Computed values

wurtzite gallium mononitride (P63mc), Al–vacancy defect pair (AlGa–VGa), charge -2, spin 1/2, about C1 symmetry, nucleus: Ga with 4 N at 1.92 to 1.95 Å, 1.93 Å from the atom with the most spin / r2SCAN on HSE06 geometries / quadrupole coupling eQVzz/h of ⁶⁹Ga -13.9 MHz / net spin on the atom (in its Voronoi cell) -0.004 electrons
beta-gallium sesquioxide (C2/m), Mg–vacancy defect pair (MgGa–VO), charge 0, spin 1/2, on the O site with 3 Ga at a mean 1.91 Å and the Ga site with 6 O at a mean 2.00 Å, about C1 symmetry, nucleus: Ga with 5 O at 1.91 to 1.98 Å, 3.52 Å from the atom with the most spin / HSE06 (remark: this charge is never the stable one) / quadrupole coupling eQVzz/h of ⁶⁹Ga 30.7 MHz / field-gradient asymmetry η 0.09 / net spin on the atom (in its Voronoi cell) 0.068 electrons / net s spin on the atom (in its PAW sphere) 0.004 electrons / net p spin on the atom (in its PAW sphere) 0.007 electrons / net d spin on the atom (in its PAW sphere) 0.005 electrons